Formula  Space group  System  Theory  Remark  Vacuum work function [eV]  experiment
AgAl3  R-3m, rhombohedral  (010) face, d_slab = 7.2 Å  r2SCAN  -  4.16  -
PdPtSi2Ti2  Pmn2_1, orthorhombic  (100) face, d_slab = 7.6 Å  optB86b-vdW  -  4.69  -
CGeSi2  P3m1, trigonal  (11-20) face, d_slab = 3.4 Å  PBE  -  4.40  -
CuO  -  ultrathin sheet  PBEsol  -  4.96  -
gamma''-FeN  -  (110) face, d_slab = 8.9 Å  RPBE  doubtful  4.81  -
CoNi2Si6  I4/mmm, tetragonal  (100) face, d_slab = 7.6 Å  PBE  -  4.88  -
IrMo  P-6m2, hexagonal  (11-20) face, d_slab = 9.6 Å  PBEsol  -  4.59  -
AgLi2Sn  Fm-3m, cubic  (110) face, d_slab = 6.9 Å  PBE  -  3.91  -
CaMnSn  P4/nmm, tetragonal  (100) face, d_slab = 8.9 Å  r2SCAN  not the ground state  3.33  -
NiPt  P-6m2, hexagonal  (11-20) face, d_slab = 9.4 Å  PBEsol  -  5.05  -
CoCu  P-6m2, hexagonal  (11-20) face, d_slab = 6.2 Å  PBEsol  -  4.00  -
CSi5  P3m1, trigonal  (11-20) face, d_slab = 5.4 Å  r2SCAN  -  4.99  -
Cd3Nb  Pm-3m, cubic  (111) face, d_slab = 9.8 Å  r2SCAN  -  4.12  -
NRu2  R-3m, rhombohedral  (11-20) face, d_slab = 5.4 Å  PBEsol  -  5.65  -
BiS2Tl  R-3m, rhombohedral  (11-20) face, d_slab = 6.1 Å  PBE  -  4.11  -
CuNb  P6_3/mmc, hexagonal  (10-10) face, d_slab = 10.3 Å  PBEsol  -  4.79  -
bcc Fe  Im-3m  (111) surface, 8.9 Å film  PBE+rVV10L  -  4.08  work function = 4.81 eV (bcc, single crystal, (111) face, photoemission)
D023 HfAl3  I4/mmm  (100) surface, 6.0 Å film  r²SCAN+rVV10  -  4.47  -
PTa  P-6m2, hexagonal  (11-20) face, d_slab = 13.1 Å  SCAN  -  4.16  -
GeSiTa  P3_212, trigonal  (0001) face, d_slab = 11.1 Å  PBE  -  4.22  -
HfTaSe4  P2/m  sheet, 2 layers  PBE+D3(BJ)  -  4.83  -
Bi2Sn3  P-3m1, trigonal  (0001) face, d_slab = 14.0 Å  PBE  -  3.93  -
Ca3GaAl2Sb  Imm2  (100) surface, 8.6 Å film  r²SCAN+D3(BJ)-ATM  -  3.60  -
OsSbSe  P21/c  (010) surface, 9.5 Å film  PBE  -  4.52  -
RuNiGeSi  P21  (100) surface, 14.0 Å film  PBEsol  -  4.37  -
MgAl5  -  (010) film, about 7 Å thick ({110} on the underlying cubic axes), with In for the outermost Al  LDA  -  4.02  -
ordered InP0.5As0.5  -  thin film exposing the (11-20) face, thickness ≈ 10 Å, indexed as {110} in the underlying cubic cell, Ga substituted for the outermost In  PBEsol  -  4.85  -
K5Sr2Bi3  I4/mmm  (100) surface, 8.6 Å film  PBEsol  -  2.54  -
BaS2  Cmmm  (100) surface, 6.5 Å film  PBE  -  3.58  -
O4RuTi  Cmmm, orthorhombic  (010) face, d_slab = 13.3 Å  PBE  -  5.86  -
MnSn2  I4/mcm, tetragonal  (101) face, d_slab = 10.3 Å  PBE  -  4.34  -
In3La  Pm-3m, cubic  (111) face, d_slab = 8.2 Å  PBEsol  -  3.56  -